Calculated properties

## zinc oxide (ZnO) in #186, wurtzite structure, under a constant hydrostatic pressure of 4 GPa, in shear on (0001) along [1-100], other stresses relaxed, stress and strain counted from the hydrostatic state
r2SCAN results
smallest zinc–oxygen separation at maximum stress between atoms that were neighbours at zero strain: 1.95 Å
maximum Zn–O bond length at peak stress (bonds as defined in the unstrained crystal): 2.02 Å